First-principles data

Calculations on CuRb5Se3 (space group P31m, no. 157) with HSE06 yield a calculated widest gap in the density of states around EF of 1.415 eV and a calculated energy separation between the highest filled and lowest empty states of 1.415 eV.

With PBE, we obtain for a neutral Al-on-Ga antisite (next to 1 Al and 3 Se) in a sheet of Al5Ga3Te4Se4 (32-atom cell) a calculated widest gap in the density of states around EF of 1.417 eV and a calculated energy separation between the highest filled and lowest empty states of 1.417 eV.